Task: estimate the LDA result for Hf$_{0.5}$Zr$_{0.5}$O$_2$ with the monoclinic P21/c structure, Sb acceptors on 18.8% of the cation sublattice, O-site vacancies (4.69%) providing charge compensation (fully relaxed Hf$_{13}$Zr$_{13}$Sb$_6$O$_{61}$ supercell, one special quasi-random structure) (remark: not checked against measurements).
Answer: mean optical permittivity 5.51

Task: estimate the HSE06 result for Tc on Si's site in diamond cubic Si (Fd-3m) (charge 0, spin 1/2, about D2d symmetry, nucleus: Si with 3 Si at 2.36 Å and 1 Tc at 2.37 Å, 2.37 Å from the atom with the most spin, mean of 4 alike) (remark: the isotropic part lacks core polarization).
Answer: isotropic ²⁹Si hyperfine coupling a 40.6 MHz and axial ²⁹Si hyperfine coupling b (A∥ = a + 2b) 2.26 MHz

Task: estimate the r²SCAN+rVV10 result for the reaction SiMe3(NMe2) → SiMe3* + NMe2* (SiMe3(NMe2) = (dimethylamino)trimethylsilane) on bare amorphous Al2O3 (1.11 nm² cell) (remark: one patch of a glass that a learned potential made).
Answer: Bader charge of the reacting O atom at the transition state -1.70 e, Bader charge of the reacting Al atom at the transition state 2.56 e, Bader charge of the reacting Si atom at the transition state 2.99 e and Bader charge of the reacting N atom at the transition state -1.51 e

Q: What does r²SCAN+rVV10 give for one Ag atom on a freestanding ML h-BN membrane with a single B-site vacancy (V_B) (relaxed adsorption geometry) (remark: this method missed its lab check)?
A: The distance from the sheet's mid-plane is 1.54 Å.

Task: estimate the TASK result for an O vacancy near the interface of amorphous Al2O3 on amorphous InGaZn4O7 (0.2 Å into the amorphous Al2O3 from interface 1) (remark: one site in one model; a metastable level in HSE06; a nearby site is lower; a lower state of another sort isn't counted; the same calculation in HSE06 missed its lab check).
Answer: transition level above valence band of amorphous InGaZn4O7 (+1/0) 1.26 eV

Q: What does r²SCAN with semicore states give for an In atom (bonded to 6 O at 2.14 to 2.36 Å) in non-crystalline In–Ga–Zn oxide with [In]:[Ga]:[Zn] = 10:1:1 (quenched structure 3, no defects) (remark: such values missed their lab check, which had only other elements; a learned potential made the glass)?
A: The quadrupole coupling C_Q of ¹¹⁵In is -180 MHz.

Task: estimate the r²SCAN+rVV10 + harmonic transition-state theory on rescaled r²SCAN geometries and vibrations result for interstitial H (H$_{i}$) diffusion in NTa (No. 187) (over-barrier hopping only, along [001], where diffusion is fastest) (remark: not checked against measurements).
Answer: log10 of the diffusivity in m²/s (100 °C) -28.4, log10 of the diffusivity in m²/s (400 °C) -18.1, log10 of the diffusivity in m²/s (800 °C) -13.2, activation energy of diffusion (Arrhenius slope at 400 °C) 1.72 eV and log10 of the diffusion prefactor D0 in m²/s (400 °C) -5.2

Q: What does ωB97X-D3(BJ) give for gaseous BH3(thf)⁻ (doublet, in loosely held pieces, anion of: trihydrido(tetrahydrofuran)boron) (remark: the ion is at best metastable)?
A: The Hirshfeld charge on the B atom is -0.42 e and the Hirshfeld spin population on the B atom is 0.76.

Q: What does r²SCAN give for the O$_{i}$ defect in 4H-CSi (4H polytype, charge 0, on the C site with 4 Si at 1.88 to 1.90 Å, atom: O with 1 C at 1.41 Å and 2 Si at 1.59 to 2.00 Å, part of the defect)?
A: The Bader charge of O (ground state) is -1.47 e.

Task: estimate the ωB97M-V//ωB97X-D3(BJ) result for gaseous CF2ClCF2Cl (name: 1,2-dichlorotetrafluoroethane).
Answer: vertical ionization energy 12.36 eV

Task: estimate the HSE06 on r²SCAN geometries result for an O atom (neighbours Ga at 1.87 Å (which has 3 O), Ga at 2.05 Å (5 O), Zn at 2.11 Å (4 O), Ga at 2.16 Å (5 O); 2.61 Å from the defect) at an O vacancy (charge +1; the missing O was bonded to 2 Ga and 1 Zn; nearest metals Ga at 1.5 Å, Zn at 2.3 Å, Ga at 2.4 Å, Ga at 3.0 Å and Zn at 3.5 Å) in gallium zinc oxide (amorphous, 5 Ga per 1 Zn) (remark: not checked against measurements; a learned potential made the glass; this form is never the stable one in HSE06).
Answer: isotropic ¹⁷O hyperfine coupling -46.7 MHz, principal ¹⁷O hyperfine value (smallest in size) -34.2 MHz, principal ¹⁷O hyperfine value (middle in size) -34.5 MHz and principal ¹⁷O hyperfine value (largest in size) -71.4 MHz

Task: estimate the HSE06 on r²SCAN+rVV10 geometries result for wz-GaN:Zn,Hf with 12.5% Zn and 12.5% Hf as percentages of all cation sites (fully relaxed Ga$_{36}$Zn$_6$Hf$_6$N$_{48}$ supercell, one special quasi-random structure) (remark: this method missed its lab check).
Answer: calculated band gap (counting any defect levels) 2.54 eV

Task: estimate the rev-vdW-DF2 result for the CH$_3$C(C)C(CH$_3$)CHO/Ru(10$\bar{1}$5) adsorption system (remark: this method missed its lab check).
Answer: formation energy (against CH4(g), H2O(g) and H2(g)) 3.85 eV

Task: estimate the RPBE + transition-state theory with a kT/h prefactor result for a Si dangling bond (backed by two O and one Si) near the interface of SiO2 on Si0.75Ge0.25(110) strained to Si (1.4 Å into the amorphous SiO2 from interface 1, total charge 0, reaction: Si-H + HF → Si-F + H2) (remark: one path at one site in one model; not checked against measurements).
Answer: log10 of the zero-point-corrected forward rate per second (at 125 °C) -4.1 and log10 of the zero-point-corrected forward rate per second (at 400 °C) 3.1

Task: estimate the HSE06 result for B on C's site next to a vacancy of C in C (Fd-3m) (charge 0, spin 1/2, about Cs symmetry, nucleus: C with 4 C at 1.54 to 1.56 Å, 2.44 Å from the atom with the most spin, mean of 2 alike, the lower in isotropic coupling's size of 2 such) (remark: may be spin-contaminated).
Answer: principal ¹³C hyperfine value (smallest in size) 20.3 MHz, principal ¹³C hyperfine value (middle in size) 20.6 MHz, principal ¹³C hyperfine value (largest in size) 32.1 MHz and core-polarization part of the isotropic ¹³C hyperfine coupling -3.66 MHz

Q: What does RPBE//rev-vdW-DF2 give for an adlayer of atomic Sc on Sc/Si-terminated ScSi(010) (axes c < a < b) (1.16 nm² cell) (remark: not checked against measurements; lies above a mixture of thinner and denser layers in rev-vdW-DF2; the program warned about an electronic state)?
A: The mean formation energy per adsorbate (5.2 per nm², against Sc(s)) is 0.43 eV and the mean formation energy per adsorbate (7.7 per nm², against Sc(s)) is 0.26 eV.